Calculated properties

The band of the N-Si stretch of SiH bonded to two N and O (mixed with the symmetric N-C stretch of CH3 bonded to N; one mode per cell) at the reacting site after the step Hf-O-H* + SiH(NMe2)3 → Hf-O-SiH(NMe2)2* + HNMe2 (earlier: HfCl4 binds at O-H and loses Cl as HCl, then H2O replaces the grafted group's Cl with OH, releasing HCl (three times)) on low-cristobalite SiO2(101) (single-silanol coverage: 4.9 nm⁻²) (1.6 nm² cell) was studied in r²SCAN+rVV10 (remark: not checked against measurements; the product may have lower forms), where its IIR per cell (E ⊥ surface) equals 2.7 km/mol.